First-principles data

At the PET-OMat-S (machine-learned potential) level, Li2ZnSiS2Te2 [C2] shows a bulk modulus of 36 GPa. According to SevenNet-0 (machine-learned potential), Sr2CuO4 [I4/mmm] has a cell volume per atom of 13.6 Å3/atom. According to MACE-MPA-0 (machine-learned potential), NiCu3In2 [P-3m1] ((10-10) in-plane biaxial strain of +1.2%) (remark: without LO-TO splitting) has an ω_max(Γ) of 182 cm⁻¹. At the HSEsol level, Ti2ZrVGe2 [P-4m2] ((001) in-plane biaxial strain of -1.5%) shows a softest optical mode frequency at q = 0 (negative if unstable) of 120.8 cm⁻¹. At the HSE06 level, Ir10NiPt [I4/mmm] shows a computed energy gap of 0.00 eV. According to r2SCAN, W2MoPt [P4/mmm] has a theoretical density of 17.56 g/cm3, a mean nearest-neighbour (NN) spacing of 2.798 Å, a length of lattice vector a of 3.977 Å, a cell length c of 3.938 Å and a mean distance between the molybdenum site and the 12 closest atoms of 2.803 Å. According to AM05+SOC, TaRu5Si4 [P4/mmm] (external pressure of 4 GPa) has an electronic density of states near the Fermi level (within about 0.2 eV) of 0.364 states/eV per atom. At the r2SCAN level, K2MgH3F [Immm] shows a cell volume per atom of 15.5 Å3/atom.